Simulation summary

r²SCAN run on K2Nb3O5Cl7 (C2/c, no. 15) finished: calculated energy band gap = 2.83 eV
r²SCAN+U run on CsVMo2O8 (P-3m1, no. 164) finished: valence-band separation E_v1 − E_v2 within the VBM spin channel = 0.07 eV
r²SCAN run on CaMg3Al2 (C2/m) finished: R at λ = 450 nm = 74 %, R at λ = 550 nm = 72 %, R at λ = 633 nm = 71 %, R at λ = 650 nm = 71 %
r²SCAN+rVV10 run on Cs3ScSb2 (Ibam) finished: bulk elastic modulus = 14 GPa
r²SCAN run on La23Mg4Rh7 (P63mc, no. 186) finished: number of 5d electrons per lanthanum atom in filled states = 2.3, barycentre of the filled part of the La 5d band referenced to the Fermi energy = -1.41 eV, number of 4f electrons per lanthanum atom in filled states = 0.1, barycentre of the filled part of the La 4f band referenced to the Fermi energy = -1.51 eV, number of 4d electrons per rhodium atom in filled states = 8.3, barycentre of the filled part of the Rh 4d band referenced to the Fermi energy = -2.67 eV
r²SCAN run on Ti3Ni3Ge2Si (P-62m) (remark: metallic, and in good metals electrons carry most of the heat) finished: Pugh's ductility index (B/G) = 1.89, longitudinal sound velocity v_L = 6.68 km/s, shear wave velocity = 3.72 km/s, mean sound speed = 4.14 km/s, Θ_D = 519 K, theoretical minimum κ_L = 1.4 W/(m·K)
r²SCAN run on Rb3Mg2SnF9 (P-3m1) finished: mean atomic volume = 15.4 Å³ per atom
r²SCAN run on Ti6Bi2N (P-3m1) finished: ħω_p (intraband, unscreened) = 2.19 eV, minimum principal-axis bare plasma energy ħω_p,min = 2.02 eV, position of the lowest plasmon resonance = 17.18 eV, solar-weighted absorptance of an optically thick sample = 45 %, luminous transmittance of a 10 nm thick film = 29 %, width of the hyperbolic region = 0.00 eV
r²SCAN run on Ba3LaTa2O9 (P-3m1, no. 164) finished: Ta NQCC (absolute value) = 276 MHz, highest NQR transition frequency for Ta = 59.1 MHz
r²SCAN run on Nb2MnRh9 (P4/mmm) finished: volume scaling exponent of the magnetic moment = 0.68, hydrostatic bulk modulus = 249 GPa
r²SCAN+rVV10 shifted to the HSE06 gap run on AlIrCl6 (C2) finished: threshold energy for direct absorption of 1 per micrometer = 3.91 eV, calculated E_onset − E_g = 0.16 eV, threshold energy for direct absorption of 10 per micrometer = 4.03 eV, 589 nm absorption coefficient due to k-conserving transitions = 0.00 per μm, limiting efficiency of a 0.5-micrometre-thick solar cell based on the direct absorption spectrum = 0.1 %
r²SCAN+rVV10 run on Cd3Te2Se (Cc, no. 9) finished: stiffness coefficient c11 = 69.1 GPa, stiffness coefficient c12 = 36.8 GPa, stiffness coefficient c13 = 32.5 GPa, stiffness coefficient c22 = 68.8 GPa, stiffness coefficient c23 = 32.8 GPa, stiffness coefficient c33 = 72.9 GPa
r²SCAN+rVV10 run on C9H15NO7 (P21, no. 4) finished: energy above hull (E_hull) = 324 meV per atom, cohesive energy = 4.44 eV atom⁻¹, ρ_calc = 1.55 g/cm3
r²SCAN+rVV10 run on C7H6AgI2NS (P21/c, no. 14) finished: ⟨V_Bader⟩(Ag) = 24.0 Å^3, ⟨V_Bader⟩(C) = 10.6 Å^3, ⟨V_Bader⟩(N) = 13.8 Å^3, ⟨V_Bader⟩(H) = 5.7 Å^3, ⟨V_Bader⟩(S) = 25.9 Å^3, ⟨V_Bader⟩(I) = 47.6 Å^3
r²SCAN+U run on TlFe(SeO4)2 (R-3, no. 148) finished: valence-band separation E_v1 − E_v2 within the VBM spin channel = 0.00 eV
r²SCAN run on Li3Mn3RhS8 (R-3m, no. 166) finished: principal EFG component V_zz at the Li site = 0.06 ×10²¹ V/m², asymmetry parameter η of the Li EFG tensor = 0.15, Li NQCC (absolute value) = 0.057 MHz, highest NQR transition frequency for Li = 0.029 MHz, principal EFG component V_zz at the Mn site = 1.57 ×10²¹ V/m², asymmetry parameter η of the Mn EFG tensor = 0.67
r²SCAN run on NbCoIrZn (F-43m, no. 216) finished: Fermi-level DOS including spin-orbit effects = 0.34 per eV per atom, E_coh (SOC) = 5.10 eV atom⁻¹
r²SCAN+U shifted to the HSE06 gap run on Rb3V3O8 (P-3m1) finished: threshold energy for direct absorption of 1 per micrometer = 2.97 eV, calculated E_onset − E_g = 0.13 eV, threshold energy for direct absorption of 10 per micrometer = 3.74 eV, 589 nm absorption coefficient due to k-conserving transitions = 0.00 per μm, limiting efficiency of a 0.5-micrometre-thick solar cell based on the direct absorption spectrum = 3.0 %
r²SCAN run on Y2Rh2Zn3 (C2/m, no. 12) finished: Re(ε) at 633 nm = -4.3, imaginary permittivity ε″ at 633 nm = 15
r²SCAN+rVV10 run on Ba3YSb3 (C2/c, no. 15) finished: mean atoms-in-molecules (AIM) charge on Ba = 1.27 e, mean atoms-in-molecules (AIM) charge on Y = 1.68 e, mean atoms-in-molecules (AIM) charge on Sb = -1.83 e
r²SCAN run on K3Ce2NpN6 (C2/m) finished: number of 3p electrons per potassium atom in filled states = 6.0, mean energy of the filled potassium 3p states measured from the valence band edge = -14.04 eV, number of 5d electrons per cerium atom in filled states = 1.7, mean energy of the filled cerium 5d states measured from the valence band edge = -2.11 eV, number of 4f electrons per cerium atom in filled states = 1.0, mean energy of the filled cerium 4f states measured from the valence band edge = -0.83 eV
r²SCAN run on Hf4Rh7Sn6 (Im-3m, no. 229) finished: Re(ε) at 633 nm = 11, imaginary permittivity ε″ at 633 nm = 28
r²SCAN run on AgTe2F9 (P-1, no. 2) finished: stiffness coefficient c44 = 15.2 GPa, stiffness coefficient c55 = 12.3 GPa, stiffness coefficient c66 = 12.7 GPa, stiffness coefficient c14 = 4.9 GPa, stiffness coefficient c15 = 2.1 GPa, stiffness coefficient c16 = -0.5 GPa
r²SCAN run on Y2Pt3GaSn4 (P-4m2, no. 115) finished: number of 4p electrons per gallium atom in filled states = 2.2, barycentre of the filled part of the Ga 4p band referenced to the Fermi energy = -4.35 eV, number of 5s electrons per tin atom in filled states = 1.3, barycentre of the filled part of the Sn 5s band referenced to the Fermi energy = -8.36 eV, number of 5p electrons per tin atom in filled states = 2.8, barycentre of the filled part of the Sn 5p band referenced to the Fermi energy = -3.85 eV